{"formula": "magnesium and tungsten co-doped AlN, hexagonal BN-like polymorph with planarity enforced, 25% and 8.33% of cation sites respectively", "case": "stress-free, one quasi-random Al32Mg12W4N48 cell", "xc": "r2SCAN+rVV10", "effective coordination number of N": 4.4, "mean bond length of N [Å]": 1.974}
{"formula": "Zr-doped layered hexagonal Al0.75Sc0.25N with charge-compensating cation vacancies (Zr on 6.25%, vacancies on 2.08% of cation sites), layers held flat", "case": "clamped to the wurtzite phase's (0001) plane at +3% biaxial strain, one quasi-random Al32Sc12Zr3N48 cell", "xc": "r2SCAN+rVV10", "effective coordination number of N": 4.1, "mean bond length of N [Å]": 1.978}